AM05 gives a neutral Al antisite on the As site in AlInPAs (space group Cc) (32-atom cell, from the pure elements) (remark: doubtful: it includes the strain energy of another functional's geometry) a formation energy of 3.26 eV.

PET-OMat-S (machine-learned potential) predicts that a neutral missing Al atom (next to 2 Co and 6 Ni) in Al$_3$Ni$_2$Co (space group Cmmm) (24-atom cell, from the pure elements) has a formation energy of 2.56 eV.

PBE predicts that a neutral W vacancy (4-fold site) in CdZnW2O8 (space group P2) (24-atom cell, from the pure elements) (remark: doubtful: it includes the strain energy of another functional's geometry) has a formation energy of 11.60 eV.

PBE+D3(BJ) gives a neutral Ga antisite on the Sb site (next to 6 Li and 5 Zn) in GaZn$_2$Li$_2$Sb (space group Pm) (36-atom cell, from the pure elements) (remark: doubtful: it includes the strain energy of another functional's geometry) a formation energy of 0.57 eV.